Simulation summary

rhombohedral MgGa2As2Te2S2 (R-3m) was studied in r2SCAN+rVV10, where its cell volume per atom equals 25.1 Å^3/atom.

Within r²SCAN, hexagonal Ni3InGaGe (P-6m2) is found to have a K0 of 142 GPa.

cubic PaCoGe (F-43m) (temperature: 300) was studied in r²SCAN, where its c-axis phonon thermal conductivity κph at T = 300 K (Boltzmann transport equation, r²SCAN meta-GGA) equals 2.07 W/mK.

Within a learned potential, on a structure that the potential relaxed and DFT didn't, monoclinic nickel dichromate (NiCr2O7) (P21) is found to have a MLIP-relaxed volume (no DFT relaxation) of 14.73 Å^3/atom, an energy of formation ΔEf from a machine-learned interatomic potential at the geometry optimized with that potential rather than DFT of -1.498 eV/atom and an energy relative to competing phases from a machine-learning potential, on a geometry optimized with the potential but not with DFT of 36 meV atom⁻¹.

delta-Sb2Te was studied in r2SCAN+D4, where its formation energy from the elements equals -0.01 eV/atom.

orthorhombic Mg3Zn5O8 (Pmc21) (temperature: 300) was studied in Boltzmann equation in PET-MAD, on a structure that the potential relaxed and DFT didn't, where its phonon MFP at 50% of cumulative κL at 300 K from the Boltzmann transport equation with an MLIP equals 74.9 nm, its 300 K lattice thermal conductivity (LTC) along a from the Peierls–Boltzmann equation using a machine-learned potential equals 29.06 W/mK, its κL along b at 300 K (BTE, MLIP) equals 14.08 W/mK and its lattice contribution to the c-axis thermal conductivity at 300 K from Boltzmann transport theory with a machine learning potential (MLP) equals 28.85 W/mK.

Within r²SCAN, CuAlTe2 (I-42d) is found to have a formation energy from the elements of -0.43 eV/atom.

Within phonons at Γ and the response to a field (r2SCAN), Se2S (C2) (temperature: 900, bands: hse06, carriers: electrons, doping: 19) is found to have an εs (AMSET input) of 6.9 and an effective polar optical phonon energy of 19 meV.

rhombohedral WMo6 (R-3m) was studied in r2SCAN+D4, where its K0 equals 284 GPa.

Within r²SCAN, AlReO4 (Cmmm) is found to have a density of 7.84 g/cm^3, an energy above the convex hull of competing phases of 24 meV atom⁻¹, a cohesion energy of 6.10 eV/atom and a D(EF) of 0.19 per eV per atom.

CsAlSe2 (C2/c) was studied in evGW0, where its calculated VBM–CBM gap equals 4.98 eV.

cubic Cs2TlAsTe3 (P213) (temperature: 300) was studied in r2SCAN+rVV10, where its c-axis phonon thermal conductivity κph at T = 300 K (Boltzmann transport equation, r²SCAN meta-GGA) equals 0.21 W/mK.

hexagonal W4IrC3 (P-6m2) was studied in r²SCAN, where its reflectivity at 58.4 nm (TDDFT) equals 37.7 %, its reflectivity at 30.4 nm (TDDFT) equals 0.65 %, its attenuation length at a wavelength of 58.4 nm from time-dependent DFT equals 4.7 nm and its attenuation length at a wavelength of 30.4 nm from time-dependent DFT equals 15.6 nm.

Within PBEsol, the hexagonal YCuZn4(11-22) surface (P-6m2) is found to have a surface energy of 1.53 J/m².

Within r²SCAN, L12 FeNi3 is found to have a G-modulus of 105 GPa and a Young's modulus (Y) of 270 GPa.

triclinic Ga4HfSn2GeO14 (P1) was studied in MPB, on r2SCAN with the gap of HSE06, where its shortest anomalous-dispersion wavelength λ_min of a waveguide equals 570 nm.

Within r²SCAN, the triclinic Li3Ni7TiO11(01-1) surface (P1) (remark: may be polar) is found to have a surface energy of 1.38 J/m².

Within r²SCAN, Pd6Zn5 (I4/mmm) (spin-orbit: if heavy) is found to have a ρ(300 K) for 8 nm × 8 nm wire (r2SCAN, SOC-corrected where applicable) of 16.3 μΩ·cm.

tetragonal Fe3Pd2 (I4/mmm) was studied in G₀W₀@PBEsol, where its electron λ_inel (5 eV, G₀W₀ on PBEsol) equals 1.3 nm and its majority-to-minority electron IMFP ratio λ↑/λ↓ at 2 eV from G₀W₀ with a PBEsol starting point equals 32.1.

Within r²SCAN, Ta2V4O9 (P-3c1) is found to have a calculated VBM–CBM gap of 0.96 eV.

cubic Y2Pd2O7 (Fd-3m) was studied in r²SCAN, where its electronic contribution to the dielectric constant from r2SCAN equals 7.90.

Within r²SCAN, the monoclinic BeCdZn2P4(001) surface (P21) is found to have a surface energy of 0.63 J/m².

Within r2SCAN+rVV10, Ge2SbTe2 (R3m) is found to have a cell volume per atom of 28.0 Å^3/atom.

Within HSE06+D3, tetragonal Al2SnTe (I-42d) is found to have a formation energy from the elements of -0.10 eV/atom.